Compound  Symmetry  System  Functional  Result
cubic V3Cr  Fm-3m  -  LDA  computed band gap 0.0 eV
BeZnS2  P-4m2  -2.4% uniaxial strain along [100]  LDA  computed smallest direct gap 2.847 eV